First-principles data

Formula; Space group; Method; Result
cubic BaOsO₃; Pm3̄m, #221; r2SCAN; "ρ_calc 9.55 g/cm³; E_hull (compound itself excluded from the hull) 96 meV per atom; crystal binding energy relative to isolated atoms 5.64 eV atom⁻¹; N(EF) 0.20 per eV per atom"
Ga4SnAs2Te; I-42m; r2SCAN+rVV10; "ρ_calc 5.41 g/cm³; E_hull (compound itself excluded from the hull) 60 meV per atom; crystal binding energy relative to isolated atoms 3.28 eV atom⁻¹"